Crystal, Space group, Case, experimental value, Method, Remark, Result
SrTa₇O₉, "P4/mmm, tetragonal", -, -, HSE, -, N(E) within ~0.4 eV of EF 0.140 states/eV per atom; Voigt–Reuss–Hill shear modulus 144.5 GPa; Young's modulus E in the Hill approximation 361.1 GPa; elastic stiffness constant C11 554.2 GPa; elastic stiffness constant C12 109.6 GPa; elastic stiffness constant C13 110.0 GPa
rubidium cobalt trifluoride, "P4/mmm, tetragonal", at the lattice parameters of KCoF₃, "unstrained RbCoF3 (phase not stated): ordered moment = 3 μB (for Co, 4.2 K)", GGA-PBEsol, doubtful: it relaxed to a cell whose proportions differ from the given one's by over 8%, N(E) within ~0.4 eV of EF 0.679 states/eV per atom; max. atomic spin moment ms 2.515 Bohr magnetons
MnCu₂, "P2₁/m, monoclinic", -, -, BEEF-vdW, -, N(E) within ~0.4 eV of EF 0.451 states/eV per atom; max. atomic spin moment ms 3.224 Bohr magnetons
Ag₁₂In₃Bi, "Im-3m, cubic", -, -, TM, -, N(E) within ~0.4 eV of EF 0.311 states/eV per atom
Ba₂SrAu₃In₉, "Fmm2, orthorhombic", -, -, MS-PBEl, -, N(E) within ~0.4 eV of EF 0.405 states/eV per atom
CoFeBi₂O₈, "Cmmm, orthorhombic", -, -, GGA-PBEsol, -, N(E) within ~0.4 eV of EF 0.480 states/eV per atom; degree of spin polarisation around EF -46.58 %; max. atomic spin moment ms 1.970 Bohr magnetons
Ba₅ZnCd₅, "Amm2, orthorhombic", "biaxial ε∥ = +2%, (001) plane", -, GGA-PBEsol, -, N(E) within ~0.4 eV of EF 0.877 states/eV per atom; strain energy Es 3.174 meV atom⁻¹; direction-averaged in-plane stress σip (positive for tension) 0.792 GPa
ordered TaZrS₃Te₀.₅Se₀.₅, "Cm, monoclinic", at the lattice parameters of Ta₂Pt₂S₆TeSe, -, GGA-PBEsol, -, N(E) within ~0.4 eV of EF 0.386 states/eV per atom
Fe2Ga2O5, P-3m1, spins ferromagnetic, -, vdW-DF-cx, -, N(E) within ~0.4 eV of EF 0.407 states/eV per atom; degree of spin polarisation around EF -88.64 %; max. atomic spin moment ms 3.657 Bohr magnetons
TiCoSi, "Pnma, orthorhombic", "[100] axis strained by +2%, remaining dimensions unchanged", -, LDA (VWN), -, N(E) within ~0.4 eV of EF 0.772 states/eV per atom
La₄CuO₇, "C2/m, monoclinic", "[100] axis strained by +1.6%, remaining dimensions unchanged", -, GGA-PBEsol, -, "N(E) within ~0.4 eV of EF 0.065 states/eV per atom; strain energy Es 2.322 meV atom⁻¹; σ (uniaxial, tension positive) 3.385 GPa"
Nb₄MoGe₃, "I4/mcm, tetragonal", -, -, LDA, -, N(E) within ~0.4 eV of EF 0.599 states/eV per atom